Simulation summary

crystal & space group & system & method & remark & result \\
\hline
Ta$_2$PdSe$_6$ & C2/m & nanosheet, 2 layers & rev-vdW-DF2 & - & electron work function 5.32 eV \\
CaCdF$_4$ & R$\bar{3}$m & (11$\bar{2}$0) facet, 3.8 Å film & HSE06@PBE & - & electron affinity χ 2.67 eV \\
PtPdGeSi & P2$_1$/m & bismuth replacing germanium, 1 in 8 & r²SCAN+rVV10 & doubtful: it includes the strain energy of another functional's geometry & substitution energy E$_{sub}$ 1.40 eV \\
Cd2AsBr & P3m1 & - & MACE-MPA-0 (machine-learned potential) & without LO-TO splitting & maximum zone-center phonon frequency (no LO-TO splitting) 138 cm-1 \\
Mg$_3$ZnO$_4$ & Pm$\bar{3}$m & neutral missing oxygen atom (next to 6 Mg), 32-atom cell, from the pure elements & DFT (r2SCAN) & doubtful: it includes the strain energy of another functional's geometry & formation energy 7.49 eV \\
InGa$_3$Se$_2$S$_2$ & P3m1 & germanium replacing gallium (next to 1 Ga and 3 S), 16.7% Ge & PBE+D3(BJ) & - & calculated HOMO-LUMO gap 0.000 eV \\
GaSe & - & sheet & HSE06@PBE & - & electron affinity χ 3.24 eV \\
2H-MoTe$_2$ & P6$_3$/mmc & nanosheet, 3 layers & r²SCAN+rVV10 & - & ⟨d$_{NN}$⟩ 2.723 Å; z$_{max}$ − z$_{min}$ of the atomic positions 17.84 Å; mean interlayer spacing ⟨d⟩ 7.122 Å \\
ScInN$_2$ & R$\bar{3}$m & germanium replacing indium, under -2% of biaxial strain in the (0001) plane ({111} on the underlying cubic axes), 1 in 7 & DFT (PBE) & doubtful: it includes the strain energy of another functional's geometry & substitution energy E$_{sub}$ 0.97 eV \\
NbSi$_2$ & - & slab cut parallel to the (0001) plane, about 13 Å thick & vdW-DF2 & - & electron work function 4.05 eV \\
W$_2$SSe$_3$ & P2/m & nanosheet, 1 layer & HSE06@PBE & doubtful & electron affinity χ 3.04 eV \\
NbMo$_5$ & Cmmm & (010) facet, 4.5 Å film & DFT (PBE) & - & electron work function 4.54 eV \\
beta-TaNO & - & (001) facet, 5.1 Å film & DFT (PBEsol) & - & electron affinity χ 5.01 eV \\
In$_8$Sb$_3$PAs$_4$ & R3m & - & PET-OMAD-S (machine-learned potential) & - & mean atomic volume 30.2 Å^3/atom \\
VW$_2$NbS$_8$ & Pmm2 & neutral missing sulfur atom (site 3 of 4), 24-atom cell & DFT (PBE) & - & average DOS within approximately ±0.4 eV of the Fermi level 0.358 states/eV per atom; degree of spin polarisation around E$_F$ -14.18 %; maximum spin magnetic moment on a single atom 0.985 Bohr magnetons \\
Ge$_5$Sn & I$\bar{4}$m2 & (100) facet, 4.1 Å film, hydrogen-capped & DFT (PBEsol) & - & surface energy γ relative to the bulk crystal and gas-phase H$_2$ 0.363 J/m2 \\